compound; case; theory; remark; final-state (screening) part of the Si 2p shift (relative to the same atom without the defect) [eV]
model structure 3 for the SiO2-on-Si(001) system; "Si atom (bonded to 3 Si at 2.32 to 2.36 Å; 2.1 Å from the defect's centre; 4.6 Å into the Si from the interface) at a Si vacancy (charge -2; 3.4 Å into the Si from the interface) in a stack"; PBEsol ΔSCF on HSE06 geometries; "atoms' shifts narrowly missed their lab check; one small model of the interface; the frozen core made Si's shifts 12% too large in test molecules"; -0.20